DFT results

- Y2Pt3AuGa4 [P-4m2], Mössbauer hyperfine parameters of 197Au: DFT (r2SCAN) Au quadrupole splitting 0.69 mm/s, Au-site V_zz 6.49 ×10²¹ V/m², Au-site field-gradient asymmetry parameter 0.00
- 4H-strontium manganese trioxide [P63/mmc]: DFT (r2SCAN) Néel temperature 206 K, mean-field transition temperature T_MF 345 K, Weiss temperature θ_W -387 K, total magnon bandwidth W_mag 61 meV, spin-wave velocity along the fastest direction 18 km s⁻¹; vs measured: Néel temperature 270 K (4H, lower transition, three-dimensional order)
- InSbS [Cm]: r²SCAN+rVV10 per-axis rms displacement of In atoms from equilibrium at 0 K 0.044 Å, per-axis rms displacement of Sb atoms from equilibrium at 0 K 0.041 Å, per-axis rms displacement of S atoms from equilibrium at 0 K 0.058 Å
- Bi3SeS3 [P21/m], hole transport: HSE06 + spin-orbit coupling 600 K Seebeck coefficient when doped to 1e+20 carriers per cubic centimeter -6 μV K⁻¹
- EuAl4 [I4/mmm]: r²SCAN+U Weiss temperature θ_W 22 K; vs measured: Curie-Weiss temperature 13 K
- LiBO2 [I-42d], interstitial B: DD-RSH-CAM (remark: further charges may be stable) (+/3+) CTL above the VBM 5.20 eV, (+/3+) CTL below the CBM 6.49 eV, (−/+) CTL above the VBM 7.30 eV, (−/+) CTL below the CBM 4.39 eV, (2−/−) CTL above the VBM 8.89 eV, (2−/−) CTL below the CBM 2.81 eV
- Rb2Pu3OsO12 [P-1]: r²SCAN+U size of the Os NMR quadrupolar coupling C_Q 291 MHz, maximum osmium nuclear quadrupole resonance (NQR) frequency 148 MHz
- SrMnF4 [Cmcm]: r²SCAN + spin-orbit coupling magneto-crystalline anisotropy energy E_MCA 0.012 meV per magnetic atom
- Y4IrTeSe2 [P2/m], Mössbauer hyperfine parameters of 193Ir: r²SCAN+rVV10 Ir quadrupole splitting -0.92 mm/s, Ir-site V_zz -5.60 ×10²¹ V/m², Ir-site field-gradient asymmetry parameter 0.64
- AgCuGa2O4 [P-6m2]: r²SCAN + spin-orbit coupling (remark: The undoped crystal's own electrons and holes change the coefficient by 10 μV/K or more up to 10¹⁹ per cm³ at 600 K and up to 10²⁰ at 900 K, and the second set's often at heavier doping and lower temperature too. Those values, of which some even have their sign reversed, hang on the gap, and on giving electrons and holes the same relaxation time. r2SCAN usually makes a gap too narrow. HSE06 gives these bands a gap of 1.64 eV) intrinsic a-axis conductivity normalised by the relaxation time τ at 300 K 4.7e-05 ×10¹⁸ per Ω m s, c-axis electrical conductivity per relaxation time σ/τ of the undoped material at 300 K 5.9e-05 ×10¹⁸ per Ω m s
- FrKPo4 [P4/mmm]: r²SCAN+rVV10 visible transmittance T_vis at a film thickness of 10 nm 66 %
- AgZn2GaO4 [I-42m]: DFT (r2SCAN) polaronic hole mass 7.2 m_0
- La2MgFe2 [Cmmm]: r²SCAN + spin-orbit coupling m_orb(La) for M ∥ b -0.027 μB, m_orb(Fe) for M ∥ b 0.046 μB, La orbital magnetic moment (spin quantization axis along c) -0.016 μB, Fe orbital magnetic moment (spin quantization axis along c) 0.047 μB
- TiV5Cr6 [Immm]: r²SCAN + spin-orbit coupling magnetocrystalline anisotropy K 0.0021 MJ/m³, magneto-crystalline anisotropy energy E_MCA 0.0002 meV per magnetic atom
- Cs2AuTaS4 [Fddd]: r²SCAN+rVV10 Au-site V_zz -13.9 ×10²¹ V/m², Au-site field-gradient asymmetry parameter 0.11
- Rb2Au2PaTe4 [C2/m]: r²SCAN+rVV10 size of the Au NMR quadrupolar coupling C_Q 540 MHz, maximum gold nuclear quadrupole resonance (NQR) frequency 274 MHz
- GdFeO3-type bismuth manganese trioxide: r²SCAN+U VBM offset between the two spin channels 0.59 eV
- V3Ru4Ga [Pmmm]: r²SCAN + spin-orbit coupling magneto-crystalline anisotropy energy E_MCA 0.019 meV per magnetic atom
- YHfPt [Pnma]: DFT (r2SCAN) Pt-site V_zz 26.4 ×10²¹ V/m², Pt-site field-gradient asymmetry parameter 0.08
- Sc3PN [Cmcm]: DFT (r2SCAN) E_form -1.55 eV per atom
- Cu2Au2Zn3 [R-3m]: DFT (r2SCAN) Au-site V_zz 2.81 ×10²¹ V/m², Au-site field-gradient asymmetry parameter 0.00
- AuZnGa2 [P21/m], 197Au Mössbauer spectrum: DFT (r2SCAN) Au quadrupole splitting 0.73 mm/s, Au-site V_zz 6.68 ×10²¹ V/m², Au-site field-gradient asymmetry parameter 0.41
- ZnIn2F4 [P21/m]: r²SCAN+rVV10 shifted to the HSE06 gap direct optical absorption coefficient α at λ = 589 nm 7.8 per μm
- Y2SiCl2 [R-3m]: r²SCAN+rVV10 shifted to the HSE06 gap RI at 589 nm 1.91
- K3MoO3(PO4) [C2/m], at 300 K: DFT (r2SCAN) frequency ω at which the normalized cumulative κ_L reaches 90% 374 cm^-1
- Rb2Tl2HgBr6 [C2/m]: r²SCAN+rVV10 Hg-site V_zz -1.51 ×10²¹ V/m², Hg-site field-gradient asymmetry parameter 0.84, size of the Hg NMR quadrupolar coupling C_Q 14.1 MHz, maximum mercury nuclear quadrupole resonance (NQR) frequency 7.83 MHz
- MnFeSi2 [P4/mmm]: r²SCAN + spin-orbit coupling Mn orbital magnetic moment (spin quantization axis along c) 0.015 μB, m_L(Mn) with spins along the a direction 0.020 μB
- Ca2VPt3Si4 [P-4m2]: DFT (r2SCAN) (remark: With all its spins parallel, the crystal lies 25 meV per spin above this order in r2SCAN, which is far less than in the model. So its spins don't follow the model, and none of these values can be relied on) Néel temperature 170 K, mean-field transition temperature T_MF 339 K, Weiss temperature θ_W -162 K, total magnon bandwidth W_mag 129 meV
- Tl2NiI2Cl2 [Fmmm]: r²SCAN+U+rVV10 m*_h,∥c 0.27 m_0, hole mass along the a-axis 0.58 m_0, hole effective mass along the b axis 4.5 m_0
- RbAuSe3 [C2/c], Mössbauer hyperfine parameters of 197Au: r²SCAN+rVV10 Au quadrupole splitting -5.05 mm/s, Au-site V_zz -47.6 ×10²¹ V/m², Au-site field-gradient asymmetry parameter 0.02
- C11H8AuCl2N [Cc]: r²SCAN+rVV10 size of the Au NMR quadrupolar coupling C_Q 279 MHz, maximum gold nuclear quadrupole resonance (NQR) frequency 144 MHz
- Sc4AuSnO [Cmcm], Mössbauer hyperfine parameters of 197Au: DFT (r2SCAN) Au quadrupole splitting 2.37 mm/s, Au-site V_zz 22.2 ×10²¹ V/m², Au-site field-gradient asymmetry parameter 0.19